substitutional chlorine impurity (Cl_O) in low-density (5.24 g cm⁻³) amorphous InGaZnO4, Fermi energy set to the CBM, with respect to ½Cl2 and ½O2 by HSE06 (relaxed in HSE06) (remark: a learned potential made the glass; not checked against measurements) -> standard deviation over sites of the formation energy (charge +1) 0.34 eV